DFT results

crystal  system  functional  share of the mode's kinetic energy (on an N 1.53 Å from the defect's B, the higher in share of 2 such)  share of the mode's kinetic energy (on an N 1.53 Å from the defect's B, the lower in share of 2 such)
hexagonal gallium nitride  boron–oxygen complex (B(Ga)–O(N)), charge +1, Cs symmetry, local vibrational mode: the 6th highest of 10, mostly of atoms other than the defect's B and O, in a phonon gap  r²SCAN  0.49  0.34